Simulation summary

MgHf2C (R3m, no. 160) was studied in SevenNet-0 (machine-learned potential) (remark: without LO-TO splitting), where its ω_max(Γ) equals 516 cm⁻¹. Within HSE12s, Fe2BC3 (Fmm2, no. 42) (remark: doubtful: it relaxed to a cell whose proportions differ from the given one's by over 8%) is found to have a density of states within about 0.4 eV of the Fermi energy of 0.157 states/eV per atom, a spin polarization near the Fermi level of -14.50 % and a largest on-site spin moment of 3.430 μ_B. Within PET-MAD-S 1.6+D3(BJ) (machine-learned potential), Ne (Fm-3m) is found to have an average volume per atom of 17 Å^3/atom. Mo2SSe3 (Pmm2) was studied in rVV10, where its enthalpy of formation equals -0.7 eV/atom. Nb3MnFe2 (P4/mmm, no. 123) was studied in AM05 (remark: doubtful: it includes the strain energy of another functional's geometry), where its enthalpy of formation equals -0.1 eV/atom. Within HISS, Nb5Mo4 (P-3m1, no. 164) is found to have a calculated E_gap of 0.0 eV. Within DFT-PBEsol, ZnGd3O (R-3m, no. 166) (with the lattice vectors of MgGd3O) is found to have an elastic stiffness constant C44 of 43.00 GPa, a largest on-site spin moment of 6.949 μ_B, a Poisson's ratio from the Hill-averaged bulk and shear moduli of 0.229, a longitudinal sound velocity v_l (polycrystalline) of 3.700 km s⁻¹, an aggregate shear-wave velocity V_S of 2.193 km s⁻¹ and a Debye temperature from elastic constants of 256.7 K. Within SevenNet-l3i5 (machine-learned potential), Hf5In2Sn (I4/mmm, no. 139) is found to have an incompressibility of 97 GPa. BaVO3 (Pm-3m, no. 221) was studied in SCAN, where its density of states within about 0.2 eV of the Fermi energy equals 0.300 states/eV per atom and its spin polarization near the Fermi level equals 98.72 %. Within DFT (r2SCAN), K3RbMgP2 (R3m, no. 160) (with the lattice vectors of K3RbCdP2) is found to have a hole effective mass (harmonic mean over directions) of 2.481 m₀. Within DFT (LDA), MgAg2SiTe4 (I-42m, no. 121) (-1.5% uniaxial deformation along [110], cell otherwise fixed) is found to have an effective mass of electrons of 0.09 m₀. BC2V6 (R-3, no. 148) (+1% (0001) biaxial strain, out-of-plane dimension fixed) was studied in DFT (LDA), where its density of states within about 0.2 eV of the Fermi energy equals 0.881 states/eV per atom. Within DFT (r2SCAN), Ca2NbO3 (C2/m) (remark: doubtful: the cells may be in different spin or electronic states, so their differences needn't come from the stated change) is found to have an average volume per atom of 12 Å^3/atom. Ni3Sn4 (C2/m, no. 12) ([001], [010] shear strain component = +3%) was studied in DFT (r2SCAN), where its mean nearest-neighbour (NN) spacing equals 2.573 Å, its shortest Ni–neighbor distance in the first coordination shell equals 2.534 Å and its longest Ni bond length in the first coordination shell equals 2.745 Å. Within TASK, RbTlAg2Te2 (P-3m1) (on the lattice of RbKAg2Te2) is found to have a calculated E_gap of 1.2 eV. Measurements on unstrained CdS (wurtzite, zincblende) find a band gap of 2.42 eV (300 K, direct). Within revM11, NaCl-type CdS (+2.4% (111) biaxial strain) is found to have a calculated E_gap of 5.7 eV.